DFT results

In4GaAl3Sb8 (Fmm2), neutral indium antisite on the aluminum site (InAl) (site 1 of 2), 32-atom supercell, referenced to the pure elements by PET-OMAD-S (machine-learned potential) → formation energy 0.1 eV
L12 CrNi3, neutral chromium antisite on the nickel site (CrNi), 32-atom simulation cell, Cr-rich chemical potentials by DFT (PBEsol) (remark: doubtful) → formation energy 0.3 eV
Co2PtCu4Al3 (P3m1), neutral platinum antisite on the aluminum site (PtAl) (11-fold site), 30-atom supercell, referenced to the pure elements by DFT (PBEsol) → formation energy -0.5 eV
Ca2Pd4Ge3Si (P-4m2), neutral silicon interstitial (Si_i), 30-atom supercell, referenced to the pure elements by r²SCAN+SOC (remark: doubtful: it includes the strain energy of another functional's geometry) → formation energy 1.6 eV
Fe5Co2Ni (I4/mmm), neutral nickel antisite on the cobalt site (NiCo), 32-atom supercell, referenced to the pure elements by DFT (PBEsol) → formation energy 0.3 eV
HgZn4S2Te3 (Cm), neutral sulfur antisite on the tellurium site (STe) (next to 1 Hg and 3 Zn), 30-atom supercell, referenced to the pure elements by DFT (r2SCAN) → formation energy -0.6 eV
Zr3Pd4Sb4 (P1), neutral vacant zirconium site (VZr) (8-fold site), 33-atom supercell, referenced to the pure elements by PET-OMat-S (machine-learned potential) → formation energy 1.9 eV
scheelite-type barium tungstate, neutral vacant tungsten site (VW), 24-atom supercell, referenced to the pure elements by hybrid DFT (HSE06) (remark: doubtful: it includes the strain energy of another functional's geometry) → formation energy 17.8 eV
YSc4InN6 (P3m1), neutral indium antisite on the scandium site (InSc) (site 1 of 4), 36-atom supercell, referenced to the pure elements by PET-OMat-S (machine-learned potential) → formation energy 4.5 eV
Mg2CrMn3S8 (R-3m), neutral vacant sulfur site (VS) (next to 1 Cr, 1 Mg and 2 Mn), 28-atom supercell, referenced to the pure elements by DFT (PBEsol) → formation energy 2.7 eV
CdHg3Se2Te2 (R3m), neutral Hg vacancy (next to 4 Se), 32-atom cell, from the pure elements by hybrid DFT (HSE06) (remark: doubtful: it includes the strain energy of another functional's geometry) → formation energy 2.5 eV
ScRuFe2C (P4/mmm), neutral vacant iron site (VFe), 30-atom supercell, referenced to the pure elements by PET-OMat-S (machine-learned potential) → formation energy 1.2 eV
Pt3Sn4 (R-3m), neutral vacant tin site (VSn) (6-fold site), 28-atom simulation cell, Sn-rich chemical potentials by hybrid DFT (HSE06) (remark: doubtful: it includes the strain energy of another functional's geometry) → formation energy 2.5 eV
Co4NiVS8 (R3m), neutral vanadium antisite on the cobalt site (4-fold site), 28-atom supercell, referenced to the pure elements by PET-OMat-S (machine-learned potential) → formation energy -0.5 eV
Hf4TaC5 (R-3m), neutral vacant carbon site (VC) (site 1 of 3), 30-atom supercell, referenced to the pure elements by DFT (r2SCAN) (remark: doubtful) → formation energy 1.7 eV
Ca2Cu3NiAs4 (P-4m2), neutral vacant copper site (VCu) (5-fold site), 30-atom supercell, referenced to the pure elements by hybrid DFT (HSE06) (remark: doubtful: it includes the strain energy of another functional's geometry) → formation energy 0.4 eV
BaCu3S3 (R-3), neutral sulfur antisite on the copper site (SCu), 28-atom supercell, referenced to the pure elements by DFT (r2SCAN) → formation energy 2.0 eV
CoNiZnGe (F-43m), neutral germanium antisite on the nickel site (GeNi), 32-atom supercell, referenced to the pure elements by DFT (PBEsol) → formation energy 2.5 eV
SrAlVO5 (C2/c), neutral V-on-Sr antisite, 32-atom cell, from the pure elements by DFT (LDA) (remark: doubtful: it includes the strain energy of another functional's geometry) → formation energy 5.2 eV
Mg2Zn3Se3Te2 (Cm), neutral Zn vacancy (site 3 of 3), 30-atom cell, from the pure elements by SCAN+rVV10 (remark: doubtful: it includes the strain energy of another functional's geometry) → formation energy 3.3 eV
BaMg4GeSi2 (P4/mmm), neutral vacant barium site (VBa), 32-atom supercell, referenced to the pure elements by mBEEF (remark: doubtful: it includes the strain energy of another functional's geometry) → formation energy 3.1 eV
La2Au3AgSi4 (P-4m2), neutral vacant silicon site (VSi) (site 2 of 3), 30-atom supercell, referenced to the pure elements by MACE-MPA-0 (machine-learned potential) → formation energy 0.3 eV
SrPt3Ga2 (P6/mmm), neutral hydrogen interstitial (H_i), 36-atom supercell, referenced to the pure elements by DFT (r2SCAN) → formation energy 0.3 eV
Sn4S5Te3 (Pm), neutral S-on-Te antisite (site 2 of 3), 24-atom cell, from the pure elements by DFT (LDA) (remark: doubtful: it includes the strain energy of another functional's geometry) → formation energy -0.6 eV
MgHfAl2 (P4/mmm), neutral vacant aluminum site (VAl), 32-atom supercell, referenced to the pure elements by DFT (PBEsol) (remark: doubtful) → formation energy 1.9 eV
Ta2W3C5 (Amm2), neutral vacant carbon site (VC) (site 3 of 3), 30-atom supercell, referenced to the pure elements by PET-OMat-S (machine-learned potential) → formation energy 2.4 eV
K4RuN6O12 (R-3), neutral vacant oxygen site (VO) (4-fold site), 46-atom supercell, referenced to the pure elements by r²SCAN+D3(BJ) → formation energy 2.5 eV
AgS2 (Pa-3), neutral vacant silver site (VAg), 24-atom simulation cell, S-rich chemical potentials by DFT (r2SCAN) → formation energy 0.6 eV
SrPdRhGe2 (P4/nmm), neutral vacant rhodium site (VRh), 30-atom supercell, referenced to the pure elements by DFT (PBEsol) → formation energy 2.1 eV
Mg3Pd2AuGa3 (P-62m), neutral vacant gallium site (VGa), 27-atom supercell, referenced to the pure elements by r²SCAN+SOC (remark: doubtful: it includes the strain energy of another functional's geometry) → formation energy 1.1 eV
Ca3SbBr3 (Pm-3m), neutral vacant calcium site (VCa), 28-atom supercell, referenced to the pure elements by PET-OMat-S (machine-learned potential) → formation energy 4.0 eV
CaYPd6 (P-6m2), neutral calcium antisite on the palladium site (CaPd) (site 2 of 2), 24-atom supercell, referenced to the pure elements by rVV10 (remark: doubtful: it includes the strain energy of another functional's geometry) → formation energy 0.0 eV